Computed values

When gaseous POBr3 (name: tribromooxophosphorus) is calculated with ωB97M-V//ωB97X-D3(BJ), the bromine 4p content of the orbital containing the added electron in the relaxed negative ion is 61 %, the phosphorus 3s content of the orbital containing the added electron in the relaxed negative ion is 23 %, the phosphorus 3p content of the orbital containing the added electron in the relaxed negative ion is 8 % and the r_rms of the extra electron's orbital in the relaxed anion is 2.5 angstrom. When methanethiol adsorbed on amorphous Si3N4 with 4.3 NH2 and 4.3 NH per nm² (1.16 nm² cell) is calculated with r²SCAN+rVV10 (remark: one patch of a glass that a learned potential made; the slab has a lower form), the Δμ per cell on adsorption (positive for positive end outward) is -0.13 e Å, the shift in the adsorption energy due to zero-point vibrations is 0.04 eV and the harmonic ΔS of adsorption at 250 °C and 1 bar is -147 J/(mol K). When an O atom (bonded to 1 Hf at 2.11 Å and 3 W at 2.12 to 2.18 Å; 2.8 Å from the defect's centre; 1.2 Å outside the electrode's outer plane) at a W vacancy (in the electrode's outer plane) in a stack of W(110)/m-HfO₂(010)/W(110) stack with 5.6 extra O atoms per nm² is calculated with r²SCAN ΔSCF (remark: atoms' shifts narrowly missed their lab check; one small model of the interface), the EB(O 1s, with defect) − EB(O 1s, same atom without defect) is 0.86 eV. When an O atom (in C2F3O2; bonded to C; accepting an H bond from O) of the adsorbed product of the step OH* + CF3COOH → O2CCF3* + H2O on hydroxylated alpha-phase Al₂O₃ (0001) with 15.3 × 10¹⁴ bridging OH groups per cm² (surface coverage 0.73 nm⁻²) is calculated with r²SCAN on r²SCAN+rVV10 geometries (remark: the product may have lower forms; less sure, as electrons probably drifted into a level that the hole pulls down), the final-state Bader charge of O, including the core-hole charge is -0.68 e and the gain in QTAIM electron population of the adsorbate due to the core hole (exaggerates the charge transfer) is 0.17. We ran r2SCAN on oxygen vacancy containing a single hydrogen atom, low-density amorphous InGaZnO₄, 5.53 g/cc (EF = CBM, chemical-potential references ½O₂, ½H₂) (remark: a learned potential made the glass; not checked against measurements; some of its traps are shallow in r2SCAN, and may ionise in a larger cell) and found that its σ of the defect formation energy E^f over all sampled sites for q = -1 is 0.43 eV. When the gas-phase reaction Al(CH3CH(CH3)O)(CH3)2 + cyclo[OSiH2OSiH2OSiH2] → Al(OSiH2OSiH2OSiH2CH3)(CH3CH(CH3)O)(CH3) (second reactant: a molecular model of a siloxane ring of three Si; surface modeled: silica) is calculated with PBE0-D3(BJ)//ωB97X-D3(BJ) (remark: not checked against measurements), the singlet TS enthalpy relative to isolated reactants (T = 298 K) is 17.9 kJ/mol. We ran PBEsol on r²SCAN+rVV10 geometries on a polar o-phase (Pca21) ZrO₂ (101) film with 8 layers of metal ions and vacuum on both sides (polar c axis, 1×2 supercell, 1 OH⁻ adsorbed on the positive surface and as many H⁺ on the negative surface per 74 Å² cell) (remark: not checked against measurements; sensitive to the arrangement of H) and found that its vacuum level (VL) offset of the +P face with respect to the −P face is -0.77 eV. We ran r2SCAN on the Σ7 (111) twist grain boundary in fcc Ir and found that its minimum Ir–Ir separation is 2.55 angstrom. We ran ωB97M-V//ωB97X-D3(BJ) on the electron-attachment-induced cleavage of vapor-phase MgF(NH₂) into neutral Mg(NH₂) and the atomic fluorine anion (remark: not checked against measurements) and found that its thermodynamic energy threshold E_thr at 0 K is 2.79 eV. We ran r2SCAN on interstitial H in PtAl2 (Fm-3m) (most stable site, H next to 1 Pt) and found that its Bader charge on H is -0.28 e and its Bader atomic volume of hydrogen is 5.2 Å3. We ran optB88-vdW//rev-vdW-DF2 on the reaction CpH* → (Cp)* + H* on Rh(111) precovered with 7.9 CO per nm² (1.01 nm² surface supercell) (remark: not checked against measurements) and found that its reaction energy at infinite separation of the adsorbed species is -0.42 eV. We ran HSE06 on r²SCAN geometries on an extra Cu atom in amorphous Al2SiO5 (charge 0, mean over cells) (remark: not checked against measurements; a learned potential made the glass; charge or spin leaves the guest in some cells; an electronic state is unsure) and found that its ΔE‡ for 10 Å migration from the lowest-energy site is 1.42 eV. We ran transition-state theory on r²SCAN+rVV10 on HfCl4 adsorbed on a full inhibitor layer of (dimethylamino)trimethylsilane (bound by SiMe3(NMe2) + H* → SiC3H9* + C2H7N; 3.4 per nm²), less one molecule per cell, on amorphous TiO2 with 4.1 OH per nm² (1.46 nm² cell) (remark: not checked against measurements; one patch of a glass that a learned potential made; with estimated vibrations) and found that its activation energy for molecular desorption from the Arrhenius equation at 250 °C is 1.81 eV, its base-10 logarithm of the Arrhenius A factor for non-dissociative desorption in s⁻¹ at 250 °C is 18.5, its log10 k_des (k_des in s⁻¹) for desorption of the intact molecule at 150 °C is -3.1, its log10 k_des (k_des in s⁻¹) for desorption of the intact molecule at 250 °C is 1.0 and its log10 k_des (k_des in s⁻¹) for desorption of the intact molecule at 350 °C is 3.8. When La- and W-codoped o-HfO₂ (Pca2₁), La at 12.5% and W at 6.25% of the cation sublattice (fully relaxed, single Hf₂₆La₄W₂O₆₄ SQS) is calculated with r²SCAN+rVV10 (remark: not checked against measurements), the unit-cell edge length a is 5.321 angstrom, the b is 5.103 angstrom and the unit-cell parameter c is 5.122 angstrom. We ran r²SCAN+rVV10 on the reaction O-H* + Ge2H6 → O-GeH3* + GeH4 on amorphous Si2N2O with 1.7 NH2, 3.4 OH and 3.4 NH per nm² (1.18 nm² cell) (remark: not checked against measurements; its edge-sharing tetrahedra may be unusually reactive; one patch of a glass that a learned potential made; the slab has a lower form) and found that its reaction energy from the separated reactants to the adsorbed products is -0.30 eV, its reaction energy to the fully separated products, referenced to the separated reactants is -0.02 eV and its desorption energy E_des of the gas-phase product is 0.28 eV. When an Al atom (in C2H6Al; bonded to 2 C, and to Ge of the surface) of reacted AlMe3 (split into C2H6Al (on Ge) and CH3 (on Ge)) on clean Ge(100)-p(2×2) with buckled dimers (surface coverage 0.78 nm⁻²) is calculated with r²SCAN ΔSCF on r²SCAN+rVV10 geometries (remark: its lab check passed, but had no case like this; its calibration, in a metal, may not carry over; other products may be lower), the Al 2p3/2 XPS peak position on a binding-energy scale zeroed at the adsorbate-free surface's vacuum level and calibrated with one measured line is 77.94 eV.